{"formula": "BiLa₆Se₅", "sg": "C2/m", "xc": "GGA-PBEsol", "atomic volume [Å3/atom]": 29}
{"formula": "Al₂Ni₂PtRu", "case": "film, in (110) orientation,, thickness ≈ 8 Å, Ge substituted for the outermost Al", "xc": "GGA-PBEsol", "calculated E_g [eV]": 0.0}
{"formula": "IrGe₄", "sg": "P3₁21", "xc": "optB88-vdW", "average DOS within approximately ±0.4 eV of the Fermi level [states/eV per atom]": 0.240}
{"formula": "Pd₃CaS₄", "sg": "Pm-3n", "case": "neutral calcium vacancy (V_Ca), supercell size: 32 atoms", "xc": "B3PW91", "remark": "doubtful: the step to a band edge, which was taken from another method's bands, may not hold here", "calculated HOMO-LUMO energy gap ΔE_HL [eV]": 0.000}
{"formula": "chalcopyrite zinc silicon phosphide", "sg": "I-42d", "case": "cobalt-on-zinc substitution (Co_Zn), 1 of 8 replaced", "xc": "PET-OMat-S (machine-learned potential)", "ΔE_sub [eV]": 1.2}
{"formula": "Au₃Pt (100) surface", "sg": "I4/mmm", "case": "slab thickness = 10.3 Å", "xc": "r2SCAN+SOC", "E_vac − E_F [eV]": 5.3}
{"formula": "Au₃Ir₂Hf₃", "sg": "P-62m", "case": "neutral iridium vacancy (V_Ir), 24-atom supercell, referenced to the pure elements", "xc": "r²SCAN", "remark": "doubtful", "formation enthalpy [eV]": 2.0}
{"formula": "AlGa₄In₃N₈", "sg": "R3m", "case": "neutral indium vacancy (V_In) (site 3 of 3), 48-atom supercell, referenced to the pure elements", "xc": "r²SCAN", "formation enthalpy [eV]": 5.9}
{"formula": "Sn₂ZrHfSe₈", "sg": "P3m1", "case": "sulfur-on-selenium substitution (S_Se) (site 7 of 8), 1 of 32 replaced", "xc": "HSE06+D3(BJ)", "remark": "doubtful: it includes the strain energy of another functional's geometry", "ΔE_sub [eV]": -0.4}
{"formula": "zinc-blende ZnS", "case": "cobalt-on-zinc substitution (Co_Zn), doped with 6.25% cobalt", "xc": "PBEsol+DMFT", "maximum PM-phase persistent d-shell moment [μB]": 2.815, "max. d-shell μ_inst [μB]": 2.854}
{"formula": "ZrSnS3Te", "sg": "P3m1", "xc": "rVV10", "average DOS within approximately ±0.4 eV of the Fermi level [states/eV per atom]": 0.178}
{"formula": "HgGeSb₂ (110) surface", "sg": "I-42d", "case": "slab thickness = 9.0 Å", "xc": "HSE", "conduction band minimum below the vacuum level [eV]": 4.4}
{"formula": "Co₂B (dicobalt boride)", "sg": "I4/mcm", "xc": "PBEsol+DMFT", "maximum PM-phase persistent d-shell moment [μB]": 0.466, "max. d-shell μ_inst [μB]": 1.498}
{"formula": "CoScC₂", "sg": "P4/nmm", "xc": "GGA-PBEsol", "formation energy per atom [eV per atom]": -0.4}
{"formula": "WTiSi₄", "sg": "C2/m", "xc": "r²SCAN", "smallest interatomic separation [angstrom]": 2.388}
{"formula": "LaYGa2Al2", "sg": "P-3m1", "case": "(11-20) surface, 8.6 Å film", "xc": "LDA", "E_vac − E_F [eV]": 4.1}
{"formula": "InAg₃Ca", "sg": "I4mm", "xc": "HSE", "remark": "doubtful: it includes the strain energy of another functional's geometry", "formation energy per atom [eV per atom]": -0.2}
{"formula": "Ti3NiGe2Si2", "sg": "Pm", "xc": "OFR2", "average DOS within approximately ±0.4 eV of the Fermi level [states/eV per atom]": 0.588}
{"formula": "Ta2W2SSe7", "sg": "P3m1", "case": "neutral W vacancy (next to 6 Se), 48-atom cell, from the pure elements", "xc": "rVV10", "formation enthalpy [eV]": 4.0}
{"formula": "Sn₂AuNi₂Sb₂", "sg": "R-3m", "xc": "r²SCAN", "lattice parameter a [angstrom]": 4.303, "unit cell dimension c [angstrom]": 26.51, "mass per unit volume [g/cc]": 9.318, "mean nearest-neighbour (NN) spacing [angstrom]": 2.670, "smallest interatomic separation [angstrom]": 2.592}
{"formula": "Pt₂Co (001) surface", "sg": "I4₁/amd", "case": "slab thickness = 17.2 Å", "xc": "r²SCAN", "average DOS within approximately ±0.2 eV of the Fermi level [states/eV per atom]": 0.862, "maximum local spin moment [μB]": 2.318}
{"formula": "AlGa₇N₆P₂", "sg": "Cm", "case": "silicon-on-phosphorus substitution (Si_P) (next to 1 Al and 3 Ga), 1 of 4 replaced", "xc": "GGA-PBEsol", "average DOS within approximately ±0.4 eV of the Fermi level [states/eV per atom]": 0.049}
{"formula": "SnSr₂Se₄", "sg": "Ama2", "case": "phosphorus-on-selenium substitution (P_Se) (4-fold site), 1 of 16 replaced", "xc": "GGA-PBEsol", "ΔE_sub [eV]": 2.3}
{"formula": "Al₆NiRu₃", "sg": "Amm2", "xc": "r²SCAN", "atomic volume [Å3/atom]": 13}
{"formula": "LaY5C3Se3", "sg": "Cm", "xc": "PET-OMat-S (machine-learned potential)", "formation energy per atom [eV per atom]": -1.2}
{"formula": "Ta₅Ba₂O₉", "sg": "P4/mmm", "case": "nitrogen-on-oxygen substitution (N_O) (site 1 of 4), 1 of 18 replaced", "xc": "LDA", "remark": "doubtful: it includes the strain energy of another functional's geometry", "ΔE_sub [eV]": 1.5}
{"formula": "CdK₂GeSe₄", "sg": "I-42m", "xc": "PET-OMat-S (machine-learned potential)", "G_Hill [GPa]": 10.03, "Hill-averaged Young's modulus [GPa]": 25.82, "C11 [GPa]": 33.11, "C12 [GPa]": 13.08, "C13 [GPa]": 7.47, "C33 [GPa]": 64.45}
{"formula": "HfTiCrN₃", "sg": "P3m1", "case": "neutral hafnium vacancy (V_Hf), supercell size: 24 atoms", "xc": "LDA", "remark": "not the ground state", "average DOS within approximately ±0.4 eV of the Fermi level [states/eV per atom]": 0.463, "spin polarisation near the Fermi level [%]": 20.98, "maximum local spin moment [μB]": 2.270}
{"formula": "Zn2AlIn2MnS8", "sg": "C2/m", "xc": "GGA-PBEsol", "net magnetization [μ_B/atom]": 0.3}
{"formula": "BiSrO₃ (11-20) surface", "sg": "R-3", "case": "slab thickness = 12.2 Å", "xc": "r2SCAN+D3(BJ)-ATM", "conduction band minimum below the vacuum level [eV]": 3.8}
{"formula": "Bi₂MnSr", "sg": "C2", "case": "neutral manganese vacancy (V_Mn) (site 1 of 2), supercell size: 32 atoms", "xc": "GGA-PBEsol", "mean outward relaxation of the nearest neighbours around the defect [angstrom]": -0.206, "maximum host-atom displacement Δr_max [angstrom]": 0.272}
{"formula": "SnGe₆Se₃Te₄", "sg": "Cm", "case": "neutral germanium vacancy (V_Ge) (site 4 of 6), 42-atom supercell, referenced to the pure elements", "xc": "rVV10", "remark": "doubtful", "formation enthalpy [eV]": 1.0}